Calculated properties

When MgAl2TeSe3 [P1, triclinic] is calculated with r²SCAN+rVV10, the electron mass (at 5° from [110]) is 0.27 m_e, the electron mass (at 2° from [1−10]) is 0.43 m_e and the electron mass (at 5° from the normal to the ab plane) is 0.56 m_e.

When RaCoO2Br [Cmcm] is calculated with r²SCAN+U, the electron mass (along c) is 0.82 m_e and the electron mass (along a) is 4.3 m_e.

We ran r²SCAN+rVV10 on TlHgSbS3 [P2_1/m, monoclinic] and found that its electron mass (along b) is 0.15 m_e, its electron mass (at 15° from the normal to the ab plane) is 1.0 m_e and its electron mass (at 15° from a) is 1.7 m_e.

When C14H14N2O4Zn [P-1, triclinic] is calculated with r²SCAN+rVV10, the electron mass (at 15° from a) is 4.1 m_e, the electron mass (at 17° from the normal to the ac plane) is 5.4 m_e and the electron mass (at 19° from [1−11]) is 11 m_e.